DFT results

r²SCAN gives TaMo4Sb4 (I4/m) a ρ_calc of 9.70 g/cm³, an energy above the lowest-energy combination of other phases of -6 meV atom⁻¹, an energy of cohesion of 4.59 eV atom⁻¹ and an electronic density of states at the Fermi level N(EF) of 0.36 per eV per atom. r²SCAN+U fit to orders, Monte Carlo predicts that Ba3Co3O8 (P-3m1) (transition: Curie) has a Curie temperature from energy mapping of 278 K. HSE06+D3 gives Na2CuV2F14 (C2) a cell volume per atom of 13.3 A^3/atom. r²SCAN gives PdPb9 (I4/m) a formation enthalpy of -0.06 eV atom⁻¹. HSE predicts that FeRuP4 (P2/m) has a computed minimum direct band gap of 1.72 eV. r²SCAN with spin-orbit coupling predicts that Ag2TeS3 (Cmc21) has a VB-edge spin splitting Δv from r2SCAN of 0.000 meV, a r2SCAN Rashba coefficient αR at the valence band maximum of 0.03 eV Å, a r2SCAN spin splitting at the conduction band minimum of 109 meV, a Rashba parameter at the conduction band minimum (r2SCAN) of 0.71 eV Å and a proportion of conduction band edge spin polarization along one axis, r2SCAN meta-GGA of 92 %. GGA-PBE predicts that Fe7BC2 (Cmc21) has a cell volume per atom of 9.2 A^3/atom. r²SCAN+U gives Rb4NiPd3F12 (R-3m) a max. atomic moment of 1.70 Bohr magnetons and a net magnetization of 0.00 T. r²SCAN predicts that CoFeO(PO4) (C2/c) has a ρ_calc of 4.28 g/cm³, an energy above the lowest-energy combination of other phases of 9 meV atom⁻¹ and an energy of cohesion of 5.29 eV atom⁻¹. HSE predicts that KLuTe2 (P-3m1) has a magnetic moment of 0.00 μ_B/atom. r²SCAN gives Y2NiPbP (P63/mmc) a bulk elastic modulus of 87 GPa. r²SCAN+rVV10 gives Mg7Si2Sb2 (Cmm2) a cell volume per atom of 24.5 A^3/atom. r²SCAN+rVV10 gives Ag2HfCl6 (P-31c) a cell volume per atom of 24.3 A^3/atom. r²SCAN+U predicts that KFe5O6 (P1) has a ρ_calc of 5.21 g/cm³, an energy above the lowest-energy combination of other phases of 72 meV atom⁻¹ and an electronic density of states at the Fermi level N(EF) of 0.21 per eV per atom. r²SCAN+rVV10 predicts that KNiI4 (I41/a) has a ρ_calc of 4.21 g/cm³ and an energy of cohesion of 2.52 eV atom⁻¹. r²SCAN+rVV10 predicts that NaGdBr4 (P-1) has a formation enthalpy of -1.99 eV atom⁻¹.